Calculated properties

Crystal & Space group & System & Functional & Remark & Result \\
\hline
reaction Al(CH3CH(CH2)CH3)2(CH3O)* → Al(CH3CH(CH2)CH3)(CH3O)* + CH3CH(CH2)CH3* on Al-terminated Al3Ta(110) & - & - & optB88-vdW//rev-vdW-DF2 & the same calculation in rev-vdW-DF2 missed its lab check; the path may not begin at the reactant's pose; the top lies below the separated reactants or products & E_TS − E(gas-phase reactant) -2.26 eV \\
transformation of HF plus SiCl3(OH) into HCl plus SiFCl2(OH) under aqueous conditions & - & 1 M in pure H2O, no dissociation, no explicit solvent waters & r2SCAN-D4/SMD//B3LYP-D4 & checked against only a few measurements; the continuum hydrates HF too weakly & free energy of reaction ΔG_r (T = 25 °C) -46.9 kJ/mol \\
one Pb atom on free-standing monolayer 1H-WS2 with two S vacancies, one in each face and as close as they can be & - & where it lands & r2SCAN+rVV10 & this method missed its lab check & atom–sheet distance, measured from the sheet's mid-plane 2.55 Å \\
isolated neutral Ag–I atom pair & - & different orbitals for different spins, lowest state found & scalar-relativistic r2SCAN & - & ⟨S²⟩ value at R = 2.4 Å 0.00 \\
hexagonal gallium nitride & - & Cr incorporated on the Ga sublattice (CrGa), total magnetization (μB): 2 for q = +1, 3 for q = 0 & HISS & such values missed their lab check & vertical emission energy for radiative electron capture at charge state +1 1.17 eV; E_opt (vertical), electron photoionization to the conduction band from charge 0 2.90 eV; vertical transition energy for radiative hole capture, initial charge state 0 1.16 eV; Franck-Condon photoionization energy for hole release from charge +1 2.89 eV \\
non-crystalline In–Ga–Zn oxide with [In]:[Ga]:[Zn] = 2:1:1 & - & H atom (neighbours Ga at 1.64 Å (which has 3 O), Ga at 1.86 Å (4 O), Zn at 2.18 Å (4 O); nearest O at 2.49 and 2.55 Å) at an O vacancy holding two H (charge +2; as one H on metal and a hydroxyl; the missing O was bonded to 2 Ga and 1 Zn; nearest metals Ga at 1.8 Å, Ga at 1.9 Å, Zn at 2.1 Å, Ga at 2.5 Å and Ga at 3.7 Å) & r²SCAN & such values missed their lab check, which had only other elements; a learned potential made the glass & nuclear quadrupole coupling constant C_Q of ²H 0.083 MHz; electric field gradient asymmetry parameter 0.16 \\
ferroelectric orthorhombic hafnium oxide & - & N interstitial (N_i), under the most favourable growth conditions for the dopant, Δμ_N = -1.03 eV relative to the elemental phase & r2SCAN with HSE06 band edges & a lower state may be missing; not checked against measurements & defect formation energy of the -3 charge state for E_F at the valence band edge 15.12 eV; formation energy for E_F in the middle of the band gap 5.31 eV \\
alpha-quartz germanium dioxide & P3_121, trigonal & Si incorporated on the Ge sublattice (SiGe), charge 0, atom: Ge with 4 O at 1.74 to 1.76 Å, 3.1 Å from the defect & HSE06 ΔSCF on r2SCAN geometries & such values missed their lab check & Ge 2p XPS chemical shift relative to the defect-free host 0.07 eV \\
orthorhombic cobalt monoboride & Pnma, orthorhombic & r2SCAN-relaxed structure, b < c < a & r²SCAN & it has a gap, or nearly one, in some functional, so may be no metal & ρ₀λ product along a (constant mean free path approximation) 135 ×10⁻¹⁶ Ω m²; ρλ along the b axis at constant λ 135 ×10⁻¹⁶ Ω m²; (ρ₀λ)_c, constant mean free path 138 ×10⁻¹⁶ Ω m²; ρ_0λ from the directionally averaged conductivity in the constant-mean-free-path approximation 136 ×10⁻¹⁶ Ω m² \\
isolated neutral Si–Pb atom pair & - & lowest-energy state found, with respect to the isolated atoms & scalar-relativistic ωB97M-V & not checked against measurements; lacks spin-orbit coupling, which matters here & interaction energy at a separation of 1.6 Å 9.664 eV; interaction energy at a separation of 1.8 Å 2.837 eV; interaction energy at a separation of 2 Å -0.219 eV; interaction energy at a separation of 2.2 Å -1.737 eV \\
ZB indium phosphide & - & Sn incorporated on the P sublattice (SnP) & DD-RSH-CAM & a charge may not be stable; this method missed its lab check & highest stable charge state 2 e; lowest charge state that is stable -1 e \\
W at the (11-23)[1-100] symmetric tilt grain boundary in hcp Ru & - & substituting for Ru, 1.21 solute atoms per nm² & LAK + Landauer transport & the same calculation in r2SCAN missed its lab check on pure metals' clean boundaries; may not be converged & solute contribution to the specific grain boundary resistance -0.006 fΩ m²; AR 0.651 fΩ m²; average probability of electron reflection 53.2 %; conductance per area from the Landauer formula 0.8176 ×10¹⁵ S/m² \\